Within r2SCAN+D3(BJ), a neutral Hf vacancy in Hf1 S1 Te1 [No. 11] (24-atom cell, from the pure elements) is found to have a ΔEf of 5.24 eV.
A neutral Zn antisite on the Sb site in Sb3 Sr1 Zn3 [No. 148] (28-atom cell, from the pure elements) was studied in HSE06 (remark: doubtful: it includes the strain energy of another functional's geometry), where its ΔEf equals 0.89 eV.
Within r2SCAN+D3(BJ)-ATM, a neutral As vacancy (site 1 of 3) in As3 Ga7 In1 P5 [No. 8] (32-atom cell, from the pure elements) is found to have a ΔEf of 3.58 eV.
Within PET-MAD-S 1.6 (machine-learned potential), a neutral Pt vacancy (site 3 of 3) in Pt3 Se7 Te1 Zr1 [No. 156] (36-atom cell, from the pure elements) (remark: doubtful: it includes the strain energy of another functional's geometry) is found to have a ΔEf of 2.91 eV.
A neutral Si vacancy (site 3 of 3) in Sn3Ge2Si3 [P3m1] (32-atom cell, from the pure elements) was studied in HSE06 (remark: doubtful: it includes the strain energy of another functional's geometry), where its ΔEf equals 0.05 eV.
Within HSE06, a neutral Ru vacancy (4-fold site) in B2 Nb3 Ru5 [No. 127] (40-atom cell, from the pure elements) (remark: doubtful: it includes the strain energy of another functional's geometry) is found to have a ΔEf of 3.64 eV.
A neutral Sr vacancy in O6 Sb1 Sr2 Tl1 [No. 148] (30-atom cell, from the pure elements) was studied in PBEsol, where its ΔEf equals 9.38 eV.
A neutral S vacancy (site 5 of 6) in Cd2 Hg3 S6 Zn1 [No. 156] (48-atom cell, from the pure elements) was studied in PET-OMAD-S (machine-learned potential), where its ΔEf equals 1.99 eV.
A neutral Sb antisite on the Ti site (14-fold site) in Co1 Sb2 Ti6 [No. 189] (27-atom cell, from the pure elements) was studied in r2SCAN+rVV10, where its ΔEf equals 0.70 eV.
A neutral H interstitial in Sb1 Zr1 [No. 63] (36-atom cell, Sb-rich) was studied in HSE06 (remark: doubtful: it includes the strain energy of another functional's geometry), where its ΔEf equals -1.07 eV.
Neutral interstitial Sc in Br6 Mg1 Sc2 [No. 12] (27-atom cell, from the pure elements) was studied in PET-OMAD-S (machine-learned potential) (remark: doubtful: it includes the strain energy of another functional's geometry), where its ΔEf equals 1.62 eV.
Within PET-MAD-S 1.6 (machine-learned potential), a neutral Pt vacancy (next to 4 Ir and 8 Pt) in Ir4 Pt5 [No. 139] (27-atom cell, Ir-rich) is found to have a ΔEf of 1.22 eV.
A neutral As vacancy (next to 3 Al and 1 In) in InAl2As3 [Cmc21] (36-atom cell, from the pure elements) was studied in MS0 (remark: doubtful: it includes the strain energy of another functional's geometry), where its ΔEf equals 4.14 eV.
Within r²SCAN, a neutral O vacancy (3-fold site) in Al2 Ba1 O8 Ti2 [No. 147] (26-atom cell, from the pure elements) is found to have a ΔEf of 6.43 eV.
Within r²SCAN, a neutral Ga vacancy (site 1 of 2) in Al3 Ga4 Sb7 [No. 146] (28-atom cell, from the pure elements) is found to have a ΔEf of 2.84 eV.
A neutral B vacancy in ScNb2B6 [P-31m] (54-atom cell, from the pure elements) was studied in r2SCAN+SOC, where its ΔEf equals 1.73 eV.